| compound | case | method | remark | result |
|---|---|---|---|---|
| amorphous Si3N4 with 4.3 NH2 and 4.3 NH per nm² | reaction RuCpEt(CO)2 → RuC9H10O2* (in which the surface's Si-N bond parts; RuCpEt(CO)2 = dicarbonyl(cyclopentadienyl)(ethyl)ruthenium) at a full inhibitor layer of acetylacetone (enol) (bound by Hacac + NH2* → C5H7O2* + NH3; 3.4 per nm²), less one molecule per cell,, 1.16 nm² cell, gas at 10 Pa | transition-state theory on HSE06-D3(BJ)//r2SCAN+rVV10 | not checked against measurements; its edge-sharing tetrahedra may be unusually reactive; one patch of a glass that a learned potential made; the slab has a lower form; with estimated vibrations | log10 of the surface reaction rate constant relative to the adsorbed state, k in s⁻¹, T = 250 °C -10.0 |
| amorphous SiO2 surface bearing 4.1 OH groups per nm² | reaction O-[C4H12NSi]* + Ru(dmpd)2 → O-Ru(dmpd)* + [C4H12NSi]dmpd (Ru(dmpd)2 = bis(2,4-dimethylpentadienyl)ruthenium) at a full inhibitor layer of bis(dimethylamino)dimethylsilane (bound by SiMe2(NMe2)2 + H* → SiC4H12N* + C2H7N; 2.1 per nm²), lateral cell area 1.45 nm², under 10 Pa of gas | transition-state theory on optB88-vdW//r2SCAN+rVV10 | not checked against measurements; a higher saddle may lie on the way; a spectator ligand has slipped on or left its metal; one patch of a glass that a learned potential made; the slab has a lower form; with estimated vibrations | log10 of the surface reaction rate constant relative to the adsorbed state, k in s⁻¹, T = 250 °C -29.5 |
| clean W(110) surface | reaction [C4H10O3P]H* + HfCl4 → [C4H10O3P]HfCl3* + HCl at a full inhibitor layer of butylphosphonic acid (bound by BuPO3H2 → PC4H10O3* + ½ H2; 5.4 per nm²), lateral cell area 1.48 nm², under 10 Pa of gas | transition-state theory on optB88-vdW//r2SCAN+rVV10 | not checked against measurements; from a constrained structure, not a true saddle; with estimated vibrations | log10 of the surface reaction rate constant relative to the adsorbed state, k in s⁻¹, T = 250 °C -19.3 |
| clean Ru(0001) surface | reaction OctSH → C8H17S* + H* (by C-H scission; OctSH = 1-octanethiol), lateral cell area 1.57 nm², under 10 Pa of gas | transition-state theory on optB88-vdW//r2SCAN+rVV10 | r2SCAN+rVV10 missed its lab check on sticking probabilities; crowded by its periodic images; with estimated vibrations | log10 of the surface reaction rate constant relative to the adsorbed state, k in s⁻¹, T = 250 °C 5.4 |
| amorphous Al2O3 surface bearing 7.2 OH groups per nm² | reaction [C5H7O2]* + MoO2Cl2 → Cl* + [C5H7O2]MoO2Cl* at a full inhibitor layer of acetylacetone (enol) (bound by Hacac + OH* → C5H7O2* + H2O; 3.6 per nm²), lateral cell area 1.11 nm², under 10 Pa of gas | transition-state theory on rev-vdW-DF2//r2SCAN+rVV10 | not checked against measurements; from a constrained structure, not a true saddle; one patch of a glass that a learned potential made; the slab has a lower form; with estimated vibrations | log10 of the surface reaction rate constant relative to the adsorbed state, k in s⁻¹, T = 400 °C 3.0 |
| clean Cu(111) surface | reaction SiH3(NSi2H6) → SiH3* + NSi2H6*, lateral cell area 0.88 nm², under 10 Pa of gas | transition-state theory on optB88-vdW//r2SCAN+rVV10 | r2SCAN+rVV10 missed its lab check on sticking probabilities; with estimated vibrations | log10 of the surface reaction rate constant relative to the adsorbed state, k in s⁻¹, T = 250 °C 2.8 |
| amorphous HfO2 surface bearing 6.7 OH groups per nm² | reaction O-[C3H7Cl2Si]* + HfCp(NMe2)3 → O-Hf(C5H5)(NMe2)2* + [C3H7Cl2Si]NMe2* (HfCp(NMe2)3 = (cyclopentadienyl)tris(dimethylamido)hafnium) at a full inhibitor layer of trichloro(propyl)silane (bound by Si(nPr)Cl3 + H* → SiC3H7Cl2* + HCl; 2.5 per nm²), less one molecule per cell,, lateral cell area 1.19 nm², under 10 Pa of gas | transition-state theory on rev-vdW-DF2//r2SCAN+rVV10 | not checked against measurements; one patch of a glass that a learned potential made; with estimated vibrations | log10 of the surface reaction rate constant relative to the adsorbed state, k in s⁻¹, T = 250 °C -13.3 |
| a-Si2N2O with mixed termination (1.7 NH2 + 3.4 OH + 3.4 NH per nm²) | reaction O-H* + Ge2H6 → O-GeH3* + GeH4, lateral cell area 1.18 nm², under 10 Pa of gas | transition-state theory on optB88-vdW//r2SCAN+rVV10 | r2SCAN+rVV10 missed its lab check on sticking probabilities; a lower path may exist; its edge-sharing tetrahedra may be unusually reactive; one patch of a glass that a learned potential made; the saddle may be that of another motion; the slab has a lower form; with estimated vibrations | log10 of the surface reaction rate constant relative to the adsorbed state, k in s⁻¹, T = 250 °C -4.1 |
| clean TiN(100) surface | reaction [C4H9S]* + Ru(chd)(CO)3 → [C4H9S]Ru(chd)(CO)2* + CO (Ru(chd)(CO)3 = tricarbonyl(1,3-cyclohexadiene)ruthenium) at a full inhibitor layer of butanethiol (bound by BuSH → C4H9S* + ½ H2; 5.6 per nm²), less one molecule per cell,, lateral cell area 1.78 nm², under 10 Pa of gas | transition-state theory on optB88-vdW//r2SCAN+rVV10 | not checked against measurements; a higher saddle may lie on the way; an unconfirmed saddle; the reference layer relaxed to a lower form; with estimated vibrations | log10 of the surface reaction rate constant relative to the adsorbed state, k in s⁻¹, T = 250 °C -14.1 |
| clean Mo(110) surface | reaction [C4H9S]* + Mo(CO)6 → [C4H9S]Mo(CO)5* + CO at a full inhibitor layer of butanethiol (bound by BuSH → C4H9S* + ½ H2; 5.9 per nm²), less one molecule per cell,, lateral cell area 1.54 nm², under 10 Pa of gas | transition-state theory on rev-vdW-DF2//r2SCAN+rVV10 | not checked against measurements; from a constrained structure, not a true saddle; with estimated vibrations | log10 of the surface reaction rate constant relative to the adsorbed state, k in s⁻¹, T = 250 °C -13.4 |
| Co native oxide surface model: wurtzite CoO(0001), 5.7 OH/nm², all bridging | reaction Ru(tmm)(CO)3 → C7H5O3Ru* + H* (by C-H scission, and then H2O leaves to the gas; Ru(tmm)(CO)3 = tricarbonyl(trimethylenemethane)ruthenium) at a full inhibitor layer of acetylacetone (enol) (bound by Hacac + OH* → C5H7O2* + H2O; 2.8 per nm²), lateral cell area 1.40 nm², under 10 Pa of gas | transition-state theory on optB88-vdW//r2SCAN+rVV10 | not checked against measurements; this method nearly closes the oxide's gap; with estimated vibrations | log10 of the surface reaction rate constant relative to the adsorbed state, k in s⁻¹, T = 250 °C -6.9 |
| amorphous TiO2 surface bearing 4.1 OH groups per nm² | reaction TiCl4 → TiCl3* + Cl*, lateral cell area 1.46 nm², under 10 Pa of gas | transition-state theory on optB88-vdW//r2SCAN+rVV10 | r2SCAN+rVV10 missed its lab check on sticking probabilities; one patch of a glass that a learned potential made; the adsorbed molecule has a nearly broken bond; with estimated vibrations | log10 of the surface reaction rate constant relative to the adsorbed state, k in s⁻¹, T = 250 °C 8.7 |
| native oxide of tungsten, modeled as amorphous WO3 with 4.1 OH per nm² | reaction O-H* + Ru(EtCp)(NC4H4) → O-Ru(NC4H4)* + EtCpH (Ru(EtCp)(NC4H4) = (ethylcyclopentadienyl)(pyrrolyl)ruthenium), lateral cell area 1.46 nm², under 10 Pa of gas | transition-state theory on optB88-vdW//r2SCAN+rVV10 | r2SCAN+rVV10 missed its lab check on sticking probabilities; a lower path may exist; one patch of a glass that a learned potential made; with estimated vibrations | log10 of the surface reaction rate constant relative to the adsorbed state, k in s⁻¹, T = 250 °C -0.7 |